Calculated properties

Compound  Space group  System  Functional  Result
MnVF5  C2/c  -  r2SCAN+U  computed energy band gap 1.70 eV
K2C3O4F6  C2/m  -  PBE0  average volume per atom 17.6 Å3/atom
Cs2BaEuI6  P31c  -  GGA-PBE  ΔEf -1.67 eV/atom
Cd2FeO4  P21/c  double counting: following, kelvin: 600  PBEsol+DMFT at 600 K, paramagnetic  Eg (DMFT, paramagnetic) 1.2 eV; largest PM-state long-lived site magnetic moment along one axis calculated with DMFT 3.9 μB; highest DMFT-calculated instantaneous local moment along the quantization axis 4.01 μB
Zr5Ir3Ga  P63/mcm  -  a learned potential, on a structure that the potential relaxed and DFT didn't  volume after relaxation with a machine-learning interatomic potential instead of DFT 18.55 Å3/atom; formation energy from a machine-learning potential on its own relaxed structure without DFT relaxation -0.658 eV/atom; MLIP energy above competing phases (MLIP-relaxed structure, no DFT relaxation) 134 meV per atom
MgZn2-type ZrRu2  -  -  GGA-PBE  net magnetic moment μ 0.00 μB/atom
Mn2TiRuO6  R3  -  r2SCAN+U  net magnetic moment μ 0.80 μB/atom
Ba4S3Cl2  Cmcm  -  r²SCAN  average volume per atom 34.4 Å3/atom